Simulation summary

HISS predicts that Cl interstitial in amorphous In-Ga-Zn-O (In:Ga:Zn = 2:1:1) (EF at the CBM, referenced to ½Cl2) (remark: a learned potential made the glass; not checked against measurements) has a formation energy standard deviation among defect sites, charge -1 of 0.50 eV.
HSE06 (relaxed in HSE06) predicts that an O vacancy in amorphous In-W-Zn oxide (In:W:Zn = 3:1:2) (Fermi level at the conduction band minimum, against ½O2) (remark: a learned potential made the glass; not checked against measurements; single trapped electrons weren't searched, and may be lower in hybrids; some of its traps are shallow in r2SCAN, and may ionise in a larger cell; at some sites another trap is over 1 eV lower) has a formation energy standard deviation among defect sites, charge 0 of 0.46 eV.
r2SCAN gives an O vacancy in amorphous In-Sn oxide (In:Sn = 9:1) (Fermi level at the conduction band minimum, against ½O2) (remark: a learned potential made the glass; not checked against measurements) a formation energy standard deviation among defect sites, charge +2 of 0.64 eV.
HSE06 predicts that interstitial H in amorphous In-Ti oxide (In:Ti = 5:1) (Fermi level at the conduction band minimum, against ½H2) (remark: a learned potential made the glass; not checked against measurements; single trapped electrons weren't searched, and may be lower in hybrids) has a formation energy standard deviation among defect sites, charge +1 of 0.28 eV and a standard deviation σ of the site-resolved formation energies at charge -1 (hydridic H only at charge -1) of 0.28 eV.
r2SCAN gives H interstitial in amorphous In-Ga-Zn-O (In:Ga:Zn = 10:1:1) (EF at the CBM, referenced to ½H2) (remark: a learned potential made the glass; not checked against measurements) a standard deviation σ of the site-resolved formation energies at charge -1 (hydridic H only at charge -1) of 0.38 eV.
HISS gives interstitial oxygen in amorphous indium zinc oxide (In:Zn = 1:5) (EF at the CBM, referenced to ½O2) (remark: a learned potential made the glass; not checked against measurements, and a related check on crystals missed) a formation energy standard deviation among defect sites, charge -2 of 0.44 eV.
DD-PBE0 gives interstitial Cl in amorphous In-Ga oxide (In:Ga = 1:1) (Fermi level at the conduction band minimum, against ½Cl2) (remark: a learned potential made the glass; not checked against measurements) a formation energy standard deviation among defect sites, charge -1 of 0.31 eV.